Within LDA, tetragonal ordered Pd2AgZn0.5Hg0.5 [P4/mmm, #123] is found to have an electronic density of states near the Fermi level (within about 0.2 eV) of 0.260 states/eV per atom.
Within PBEsol+SOC, GaSb3P3As [Pm] is found to have an electronic density of states near the Fermi level (within about 0.2 eV) of 0.283 states/eV per atom.
La4Ag2PbGa [R-3m] (+3.6% uniaxial strain along [11-20], other dimensions held) was studied in r²SCAN, where its electronic density of states near the Fermi level (within about 0.2 eV) equals 0.976 states/eV per atom, its E(ε) − E(0) equals 7.938 meV per atom and its uniaxial stress (+ tensile, − compressive) equals 2.452 GPa.
SrRhH6 [R-3m] was studied in HSE, where its electronic density of states near the Fermi level (within about 0.2 eV) equals 0.303 states/eV per atom.